Computed values

According to r²SCAN, Te replacing Se (TeSe) (5-fold site) in triclinic Pd3Se4 (space group #2) (1 in every 20 substituted) (remark: doubtful: it includes the strain energy of another functional's geometry) has a substitution energy of 0.1 eV.
At the LDA level, Sn replacing P (SnP) in tetragonal AsGa4NP2 (space group #115) (1 in every 8 substituted) (remark: doubtful: it includes the strain energy of another functional's geometry) shows a substitution energy of 2.1 eV.
At the PBEsol+D3 level, Ca replacing Hg (CaHg) in cinnabar mercuric telluride (1 in every 12 substituted) (remark: doubtful: it includes the strain energy of another functional's geometry) shows a substitution energy of -2.9 eV.
At the PBEsol level, Ir substituting for Fe in hcp Fe (space group P63/mmc) (1 in 36) (remark: doubtful) shows a substitution energy of -0.1 eV.
At the PET-OMat-S (machine-learned potential) level, Cu replacing Ir (CuIr) in tetragonal IrLaPSi (space group #129) (1 in every 8 substituted) shows a substitution energy of 1.9 eV.
According to SOGGA11, Cd replacing Ga (CdGa) (site 3 of 3) in orthorhombic AlAs3Ga3N (space group #25) (1 in every 12 substituted) (remark: doubtful: it includes the strain energy of another functional's geometry) has a substitution energy of 0.7 eV.
According to SCAN+rVV10, S replacing As (SAs) in chalcopyrite cadmium tin arsenide (1 in every 20 substituted) (remark: doubtful: it includes the strain energy of another functional's geometry) has a substitution energy of -0.4 eV.
At the SevenNet-0 (machine-learned potential) level, Co replacing Fe (CoFe) (14-fold site) in tetragonal Al3B2Fe4 (space group #123) (1 in every 16 substituted) shows a substitution energy of -0.2 eV.